First-principles data

hybrid DFT (HSE06) run on cubic diamond (carbon), point defect Nb_C, charge 0, spin 1/2, about D2d symmetry, nucleus: C with 4 C at 1.50 to 1.56 Å, 2.57 Å from the atom with the most spin, mean of 4 alike finished: principal ¹³C hyperfine value (smallest in size) = 0.65 MHz, principal ¹³C hyperfine value (middle in size) = -1.22 MHz, principal ¹³C hyperfine value (largest in size) = -2.09 MHz, core-polarization part of the isotropic ¹³C hyperfine coupling = -0.15 MHz